DFT results

We ran DFT (r2SCAN) on AgCu2GaS4 (No. 31) and found that its cell length a is 7.612 Å, its b lattice parameter is 6.409 Å and its c-axis lattice parameter is 6.317 Å. We ran DFT (r2SCAN) on body-centered tetragonal gallium and found that its cell length a is 2.809 Å, its c-axis lattice parameter is 4.523 Å, its D_calc is 6.488 g/cm^3, its ⟨d_NN⟩ is 2.809 Å and its minimum nearest-neighbour distance is 2.809 Å. Experimentally, Ga (complex, Cmce) has a density of 5.91 g/cm³ (298 K). We ran DFT (r2SCAN) on a Fe_Co center in CaCo2In9 (No. 191) (1 in every 6 substituted) and found that its cell length a is 8.709 Å, its c-axis lattice parameter is 4.163 Å, its ⟨d⟩ from the doped site to its 9 NNs is 2.716 Å and its relative change in mean atomic volume is 0.063 %. When Mn substituting for Mo (next to 12 Al) in Mo2NiAl5 (P4/mmm) (1 in 8) is calculated with DFT (r2SCAN) (remark: doubtful: the cells may be in different spin or electronic states, so their differences needn't come from the stated change), the cell length a is 3.758 Å, the c-axis lattice parameter is 8.112 Å, the ⟨d⟩ from the doped site to its 12 NNs is 2.779 Å and the relative change in mean atomic volume is -0.069 %. When Y2NbIr4Si3 (No. 115) is calculated with DFT (r2SCAN), the cell length a is 4.087 Å and the c-axis lattice parameter is 10.37 Å. We ran DFT (r2SCAN) on B4PAs2Sb (R3m) and found that its cell length a is 3.426 Å, its c-axis lattice parameter is 33.65 Å, its D_calc is 5.037 g/cm^3, its ⟨d_NN⟩ is 2.052 Å and its minimum nearest-neighbour distance is 1.930 Å. When a sheet of CuBi is calculated with DFT (r2SCAN), the cell length a is 4.241 Å, the b lattice parameter is 5.127 Å and the z_max − z_min of the atomic positions is 4.975 Å. When a Se_Te center (site 6 of 7) in CdHg6Te7 (No. 8) (1 in every 21 substituted) is calculated with DFT (r2SCAN), the cell length a is 8.028 Å, the b lattice parameter is 4.633 Å, the c-axis lattice parameter is 26.63 Å, the ⟨d⟩ from the doped site to its 4 NNs is 2.716 Å and the relative change in mean atomic volume is -0.837 %.